monoclinic In₃NAsSb [Cm] was studied in DFT-HSE06, where its theoretical energy gap equals 0.00 eV.